| formula | symmetry | method | calculated electronic band gap [eV] | expt. |
|---|---|---|---|---|
| Ba-Au-Bi compound Ba<sub>2</sub>AuBi<sub>2</sub> | #12 | r2SCAN+rVV10 | 0.00 | - |
| Gd<sub>2</sub>SiO<sub>5</sub> | #15 | HSE06 | 6.30 | Gd2SiO5 (monoclinic, P21/c): band gap 5.95 eV (single crystal) |
| Fe<sub>2</sub>LiKCs<sub>4</sub>F<sub>12</sub> | #166 | HSE06 | 5.37 | - |
| FeRb<sub>4</sub>TeCl<sub>12</sub> | #123 | HSE06 | 0.00 | - |
| Rb<sub>2</sub>LaPuO<sub>6</sub> (rubidium lanthanum plutonium oxide) | #225 | r2SCAN | 2.10 | - |
| Ca<sub>3</sub>Zn<sub>9</sub>Ge<sub>2</sub> (calcium zinc germanide) | #71 | r2SCAN | 0.00 | - |
| LuScO3 | P63cm | HSE06 | 4.71 | - |
| NiSc<sub>7</sub>I<sub>12</sub> (nickel scandium iodide) | #148 | HSE06 | 0.93 | - |
| Cr<sub>2</sub>Ag<sub>2</sub>AsS<sub>6</sub> | #12 | HSE06 | 0.92 | - |
| Mn<sub>2</sub>FeSe<sub>4</sub> (manganese iron selenide) | #12 | HSE06 | 0.00 | - |
| PuCs<sub>2</sub>Br<sub>2</sub>Cl<sub>4</sub> | #139 | r2SCAN+rVV10 | 0.89 | - |
| CsRhH4 | C2/c | HSE06 | 2.33 | - |